Calculations on Ag$_5$HgIn$_2$ (No. 38) with r2SCAN+rVV10 yield a net spin moment of 0.00 μB/atom.

Calculations on low-cristobalite aluminum phosphate (No. 20) with DFT-r2SCAN yield a net spin moment of 0.00 μB/atom.

With DFT-r2SCAN, we obtain for CuZr$_2$N$_3$ (No. 187) a net spin moment of 0.00 μB/atom.

With DFT-r2SCAN, we obtain for Pd$_3$Ge (No. 139) a net spin moment of 0.00 μB/atom.

Calculations on MgVO$_2$ (No. 123) with r2SCAN+U yield a net spin moment of 0.00 μB/atom.

With DFT-r2SCAN, we obtain for Re$_5$B$_7$ (No. 194) a net spin moment of 0.00 μB/atom.

Calculations on Cs2Ba3Bi4 (Pnma) with r2SCAN+rVV10 yield a net spin moment of 0.00 μB/atom.

Calculations on Fe$_2$SBr$_2$ (No. 5) with r2SCAN+rVV10 yield a net spin moment of 0.00 μB/atom.

With DFT-r2SCAN, we obtain for CsSb$_2$Cl$_7$ (No. 62) a net spin moment of 0.00 μB/atom.

With DFT-r2SCAN, we obtain for BaCo$_2$Sn$_2$N (No. 139) a net spin moment of 0.00 μB/atom.

Calculations on Pb$_3$O$_2$ (No. 11) with r2SCAN+rVV10 yield a net spin moment of 0.00 μB/atom.

With r2SCAN+U, we obtain for Ni$_2$FeOsO$_6$ (No. 146) a net spin moment of 0.20 μB/atom.

With LAK, we obtain for Be$_2$AlP$_5$ (No. 82) a net spin moment of 0.00 μB/atom.

Calculations on CsAuSn$_2$ (No. 227) with DFT-r2SCAN yield a net spin moment of 0.00 μB/atom.

With DFT-r2SCAN, we obtain for RbLiO$_2$ (No. 12) a net spin moment of 0.00 μB/atom.

Calculations on Li$_2$HgSiTe$_4$ (No. 82) with r2SCAN+rVV10 yield a net spin moment of 0.00 μB/atom.

With DFT-r2SCAN, we obtain for MnGa$_2$ (No. 123) a net spin moment of 0.00 μB/atom.

With r2SCAN+U+rVV10, we obtain for ZnFeOCl$_3$ (No. 59) a net spin moment of 0.00 μB/atom.

With DFT-r2SCAN, we obtain for Mg$_7$B (No. 139) a net spin moment of 0.00 μB/atom.

Calculations on 2H-NbSe2 (P63/mmc) with DFT-r2SCAN (remark: the magnetic order is undecided) yield a net spin moment of 0.31 μB/atom.

Calculations on Co$_7$Pt$_2$B (No. 63) with DFT-r2SCAN yield a net spin moment of 1.34 μB/atom.

With DFT-r2SCAN, we obtain for Gd2S3-type yttrium oxide a net spin moment of 0.00 μB/atom.

With DFT-r2SCAN, we obtain for BaBiCuF7 (P4/nmm) a net spin moment of 0.00 μB/atom.

With DFT-r2SCAN, we obtain for BaCe2O2N2 (R-3m) a net spin moment of 0.00 μB/atom.

Calculations on Ni$_3$TlPbS$_2$ (No. 166) with DFT-r2SCAN (remark: the magnetic order is undecided) yield a net spin moment of 0.10 μB/atom.

Calculations on La$_2$YCuO$_5$ (No. 8) with DFT-r2SCAN yield a net spin moment of 0.00 μB/atom.

With DFT-r2SCAN, we obtain for TaV2In (Fm-3m) a net spin moment of 0.00 μB/atom.

With DFT-r2SCAN, we obtain for GaMoO$_4$ (No. 88) a net spin moment of 0.17 μB/atom.

Calculations on Sm$_5$Ni$_3$C (No. 11) with DFT-r2SCAN (remark: 4f moments left out) yield a net spin moment of 0.00 μB/atom.

With DFT-r2SCAN, we obtain for YSi$_5$ (No. 71) a net spin moment of 0.00 μB/atom.

With r2SCAN+U, we obtain for LaMnHfO$_5$ (No. 129) a net spin moment of 0.00 μB/atom.

With DFT-r2SCAN, we obtain for SrCuIn5 (P21/m) a net spin moment of 0.00 μB/atom.